Calculated properties

SevenNet-0 (machine-learned potential) predicts that NbTaV<sub>2</sub>O<sub>8</sub> in Pm, no. 6 has a compression modulus of 127 GPa.